Computed values

| Crystal | Symmetry | System | Functional | Remark | Result |
|---|---|---|---|---|---|
| Ca2AuBi | No. 225 | (110) face, d_slab = 5.3 Å | HSE12 | - | theoretical Eg^dir 0.862 eV |
| Cd5Hg3Se4Te4 | No. 6 | chlorine atom occupying a tellurium lattice site (site 1 of 4), site fraction 1/8 | DFT (r2SCAN) | - | lattice parameter a 7.338 Å; b 4.520 Å; unit-cell edge length c 15.56 Å; average nearest-neighbor distance at the 4-coordinate dopant site 2.894 Å; volume change per atom 0.217 % |
| La2AsTe | No. 166 | neutral tellurium-on-arsenic antisite defect, supercell of 28 atoms | DFT (r2SCAN) | - | electronic density of states near the Fermi level (within about 0.4 eV) 0.429 states/eV per atom |
| Ba3Al4 | No. 71 | (010) face, d_slab = 12.7 Å | hybrid DFT (HSE06) | - | theoretical bandgap 0.0 eV |
| GaAlAsSb | No. 1 | neutral arsenic vacancy (site 2 of 3), 36-atom cell, chemical potentials of the pure elements | PET-OMat-S (machine-learned potential) | - | E_form 3.3 eV |
| double perovskite Sr2LuNbO6 | - | - | hybrid DFT (HSE06) | - | theoretical Eg^dir 4.959 eV |
| CaMgSb2 | - | (100) surface slab, ~9 Å thick ({100} of the parent tetragonal lattice) | HISS | - | theoretical Eg^dir 0.579 eV |
| Sc3RuPd2 | No. 123 | (101) face, d_slab = 9.2 Å | PET-OMAD-S (machine-learned potential) | - | surface energy σ 1.9 J/m^2 |
| YScIn2N4 | No. 99 | (110) face, d_slab = 7.0 Å | hybrid DFT (HSE06) | - | theoretical Eg^dir 1.736 eV |
| SmTl | No. 221 | (110) face, d_slab = 5.5 Å | DFT (PBEsol) | - | total magnetic moment per atom 3.1 μ_B/atom |
| TiMnRhCo | No. 216 | (110) face, d_slab = 8.4 Å | DFT (PBEsol) | - | average nearest-neighbor distance 2.488 Å; separation of the film's two opposite outermost atomic planes 6.543 Å; closest atom–atom distance 2.389 Å |
| double perovskite MgLa2GeO6 | - | neutral lanthanum vacancy, 30-atom cell, chemical potentials of the pure elements | DFT (PBEsol) | - | E_form 12.7 eV |
| TiTa2W8 | C2/m | - | DFT (PBEsol) | - | bulk modulus B 278 GPa |
| LiAgC2 | No. 187 | (11-20) face, d_slab = 7.5 Å | DFT (LDA) | - | ionisation energy 7.0 eV |
| BeGaAlSe4 | No. 82 | indium atom occupying an aluminum lattice site, site fraction 1/8 | DFT (r2SCAN) | - | lattice parameter a 5.450 Å; unit-cell edge length c 10.71 Å; average nearest-neighbor distance at the 4-coordinate dopant site 2.580 Å; volume change per atom 0.958 % |
| Sr3FeN3 | No. 176 | bismuth atom occupying a strontium lattice site, site fraction 1/12 | DFT (PBEsol) | - | substitutional energy 2.3 eV |
| Co3Cu | No. 166 | (11-20) face, d_slab = 3.7 Å | DFT (PBEsol) | - | theoretical bandgap 0.0 eV |
| ferric vanadate | No. 119 | nitrogen atom occupying an oxygen lattice site, site fraction 1/16 | DFT (PBEsol) | - | total spin magnetic moment of the cell 1 μ_B; largest local spin magnetic moment μ_spin 3.484 μ_B |
| LaRhAsF | No. 129 | - | DFT (PBEsol) | - | V/N 17 Å^3/atom |
| SrPt4Ge12 | No. 204 | silicon atom occupying a germanium lattice site, site fraction 1/24 | hybrid DFT (HSE06) | - | electronic density of states near the Fermi level (within about 0.4 eV) 0.400 states/eV per atom |
| cadmium hexafluorozirconate | No. 225 | (001) face, d_slab = 4.2 Å | hybrid DFT (HSE06) | - | surface energy σ 0.3 J/m^2 |
| MgSc4Ag5 | No. 123 | (110) face, d_slab = 9.4 Å | DFT (r2SCAN) | - | average nearest-neighbor distance 2.851 Å; separation of the film's two opposite outermost atomic planes 7.240 Å; closest atom–atom distance 2.809 Å |
| Cs2AuBi | Cmcm | neutral Bi-on-Au antisite, 32-atom cell, from the pure elements | DFT (r2SCAN) | doubtful: it includes the strain energy of another functional's geometry | E_form 0.9 eV |
| 1T-vanadium diselenide | - | nitrogen atom occupying a selenium lattice site, site fraction 1/18 | rVV10 | - | lattice parameter a 3.387 Å; unit-cell edge length c 6.195 Å; average nearest-neighbor distance at the 3-coordinate dopant site 1.891 Å; volume change per atom -1.408 % |
| NiAuIn4 | No. 123 | - | DFT (r2SCAN) | - | lattice parameter a 4.450 Å; unit-cell edge length c 6.504 Å |
| Y2RhZn6 | No. 164 | - | SevenNet-0 (machine-learned potential) | - | V/N 18 Å^3/atom |
| TiCoAs | No. 62 | (010) face, d_slab = 3.7 Å | hybrid DFT (HSE06) | doubtful: it includes the strain energy of another functional's geometry | surface energy σ 2.0 J/m^2 |
| BaLa3In2 | No. 26 | tin atom occupying an indium lattice site (10-fold site), site fraction 1/8 | MS-PBEl | doubtful: it includes the strain energy of another functional's geometry | substitutional energy -0.7 eV |
| Cs2Li3I5 | No. 12 | (010) face, d_slab = 9.3 Å | hybrid DFT (HSE06) | - | surface energy σ 0.1 J/m^2 |
| RuRhFe2P4 | Pm | - | DFT (PBEsol) | - | lattice parameter a 5.224 Å; b 3.184 Å; unit-cell edge length c 5.848 Å; ρ 7.504 g/cm³; average nearest-neighbor distance 2.226 Å; angle β between the conventional lattice vectors a and c 90.25 degrees |
| LaYCu2Hf4N8 | No. 38 | - | vdW-DF3-opt2 | doubtful: it includes the strain energy of another functional's geometry | formation energy -1.5 eV atom⁻¹ |
| La3Y5S8 | No. 166 | neutral yttrium vacancy (site 2 of 3), supercell of 32 atoms | r²SCAN+SOC | - | electronic density of states near the Fermi level (within about 0.4 eV) 0.417 states/eV per atom |